Computed values

- CaSnTeO6 (space group P312): PET-MAD-S 1.6 (machine-learned potential) (remark: without LO-TO splitting) top optical phonon 684 cm⁻¹
- HBr phase III (space group Cmc21), P = 1.5 GPa: r2SCAN+D3(BJ) (remark: without LO-TO splitting) top optical phonon 2215 cm⁻¹
- HfSe (space group P-6m2): BEEF-vdW (remark: without LO-TO splitting) top optical phonon 208 cm⁻¹
- BiCa2ScO6 (space group R3), applied [0001]–[11-20] shear of +3.38%: GGA-PBEsol (remark: without LO-TO splitting) top optical phonon 655 cm⁻¹
- GaScAl (space group P63/mmc): PET-OMat-S (machine-learned potential) (remark: without LO-TO splitting) top optical phonon 276 cm⁻¹
- L12 PdNi3 (space group Pm-3m): LDA (remark: without LO-TO splitting) top optical phonon 288 cm⁻¹
- FeB2 (space group P6/mmm): GGA-PBEsol (remark: without LO-TO splitting) top optical phonon 808 cm⁻¹
- Cr2NbC2 (space group R-3m), ε_[1-100] = -0.75%, uniaxial: SevenNet-l3i5 (machine-learned potential) (remark: without LO-TO splitting) top optical phonon 687 cm⁻¹
- GaIr2Sc (space group Fm-3m), (110) plane strained biaxially by +2%: SevenNet-l3i5 (machine-learned potential) (remark: without LO-TO splitting) top optical phonon 228 cm⁻¹
- AlNb2C2 (space group Immm), on the lattice of ZrNb2C2: MACE-MPA-0 (machine-learned potential) (remark: without LO-TO splitting) top optical phonon 446 cm⁻¹
- WMo3Te8 (space group Imm2), +3% biaxial strain in the (010) plane: rVV10 (remark: without LO-TO splitting) top optical phonon 264 cm⁻¹
- Al3GaAsSb3 (space group R3m), ε_[1-100] = +1.5%, uniaxial: PET-OMat-S+D3(BJ) (machine-learned potential) (remark: without LO-TO splitting) top optical phonon 359 cm⁻¹